With optB88-vdW//r2SCAN+rVV10, we obtain for the reaction [C6H14Si]H* + RuO4 → [C6H14Si]ORuO2(OH)* at a full inhibitor layer of butyl(dimethylamino)dimethylsilane (bound by SiMe2(nBu)(NMe2) + H* → SiC6H15* + C2H7N; 2.1 per nm²), less one molecule per cell, on a-SiO2 with an OH site density of 4.1 sites/nm² (1.45 nm² cell) (remark: not checked against measurements; one patch of a glass that a learned potential made; the slab has a lower form) a transition-state energy (relative to the separated reactants) of 0.56 eV, an activation barrier (from the adsorbed state) of 1.14 eV and a reaction energy (from the separated reactants to the adsorbed products) of -0.91 eV.
Calculations on the reaction Ru(chd)(CO)3 → Ru(chd)(CO)2* + CO* (Ru(chd)(CO)3 = tricarbonyl(1,3-cyclohexadiene)ruthenium) at a full inhibitor layer of (dimethylamino)trimethylsilane (bound by SiMe3(NMe2) → SiC5H14N* + ½ H2; 1.9 per nm²) on bare Ru(0001) slab (1.57 nm² cell) with optB88-vdW//r2SCAN+rVV10 (remark: not checked against measurements; the inhibitors move aside, over an unknown barrier; the top may be a constrained point on the way into the layer) yield a transition-state energy (relative to the separated reactants) of -0.51 eV and a shift of the transition-state energy by the inhibitor (inhibited less uninhibited surface, each at its best site) of 2.72 eV.
Calculations on the reaction [CH3O3S]* + Ru(tmm)(CO)3 → [CH3O3S]Ru(tmm)(CO)2* + CO (Ru(tmm)(CO)3 = tricarbonyl(trimethylenemethane)ruthenium) at a full inhibitor layer of methanesulfonic acid (bound by MeSO3H + NH2* → CH3SO3* + NH3; 3.4 per nm²) on a-Si3N4 with an areal density of 4.3 per nm² for NH2 and 4.3 per nm² for NH (1.16 nm² cell) with HSE06-D3(BJ)//r2SCAN+rVV10 (remark: not checked against measurements; an unconfirmed saddle; its edge-sharing tetrahedra may be unusually reactive; one patch of a glass that a learned potential made; the slab has a lower form) yield a transition-state energy (relative to the separated reactants) of 1.28 eV and an activation barrier (from the adsorbed state) of 1.96 eV.
With rev-vdW-DF2//r2SCAN+rVV10, we obtain for the reaction AlEt3 → C6H14Al* + H* (by C-H scission; AlEt3 = triethylaluminium) at a full inhibitor layer of (dimethylamino)trimethylsilane (bound by SiMe3(NMe2) → SiC5H14N* + ½ H2; 2.0 per nm²) on bare W(110) slab (1.48 nm² cell) (remark: not checked against measurements; the top may be a constrained point on the way into the layer) a transition-state energy (relative to the separated reactants) of 0.23 eV and a shift of the transition-state energy by the inhibitor (inhibited less uninhibited surface, each at its best site) of 2.15 eV.